Simulation summary

When Cu₂GaAlTe₂Se₂ [C2] is calculated with SCAN (remark: doubtful: it includes the strain energy of another functional's geometry), the formation energy is -0.5 eV per atom.
We ran r2SCAN+rVV10 on CoTeMoO6 [P21212] (remark: not the ground state) and found that its formation energy is -1.6 eV per atom.
We ran DFT (PBEsol) on TiNb2Mo3 [Cmmm] and found that its formation energy is -0.1 eV per atom.
When HgCdSeTe [Pmn2₁] is calculated with DFT (PBEsol), the formation energy is -0.3 eV per atom.
We ran DFT (r2SCAN) on GaAl2P2As [P3m1] and found that its formation energy is -0.6 eV per atom.
We ran SCAN on BaIr [Cmcm] (remark: doubtful: it includes the strain energy of another functional's geometry) and found that its formation energy is -0.3 eV per atom.
When RbAgSiCl₆ [P312] is calculated with rMS-RPBEl, the formation energy is -1.0 eV per atom.
When Hg₂CrAl₃O₈ [R3̄m] is calculated with DFT (PBEsol), the formation energy is -2.1 eV per atom.
We ran RPA@r2SCAN on C₁₃P₂ [R3̄m] and found that its formation energy is 0.8 eV per atom.
We ran DFT (PBEsol) on Co₄IrNiAl₂ [Cmmm] and found that its formation energy is -0.3 eV per atom.
We ran DFT (r2SCAN) on Ca2N2I [C2/c] and found that its formation energy is -1.2 eV per atom.
We ran MACE-MPA-0 (machine-learned potential) on SiSeS [P2/m] and found that its formation energy is -0.2 eV per atom.
We ran DFT (PBEsol) on GaVO₄ [Pnc2] and found that its formation energy is -2.1 eV per atom.
When SbN₂F₅ [Immm] is calculated with r2SCAN+D3(BJ), the formation energy is -1.8 eV per atom.
When AuAgSn₄ [C2/m] is calculated with DFT (LDA) (remark: doubtful: it includes the strain energy of another functional's geometry), the formation energy is 0.0 eV per atom.
When Ti₄Mo [R3̄m] is calculated with hybrid DFT (HSE06), the formation energy is 0.0 eV per atom.
When C₈H₉NO [P1̄] is calculated with r2SCAN+D3(BJ), the formation energy is -0.2 eV per atom.
When C₁₀H₁₈Br₂N₄Te₂Sn [P1̄] is calculated with HSE06+D3(BJ) (remark: doubtful: it includes the strain energy of another functional's geometry), the formation energy is -0.1 eV per atom.
When HfTaS₂Te₂ [P3m1] is calculated with r2SCAN+rVV10, the formation energy is -1.1 eV per atom.
When AuAg₄In [Cmmm] is calculated with DFT (r2SCAN), the formation energy is -0.1 eV per atom.
When MnNi5 [Cmmm] is calculated with MACE-MPA-0 (machine-learned potential), the formation energy is -0.1 eV per atom.
When Sc₂Ti₂O₇ [Fd3̄m] is calculated with MACE-MPA-0 (machine-learned potential), the formation energy is -3.3 eV per atom.
We ran RPA@PBEsol on CoFe [P3̄m1] (remark: not the ground state; doubtful: it includes the strain energy of another functional's geometry) and found that its formation energy is 0.1 eV per atom.
When BaAu2F12 [P-4m2] is calculated with rev-vdW-DF2, the formation energy is -1.6 eV per atom.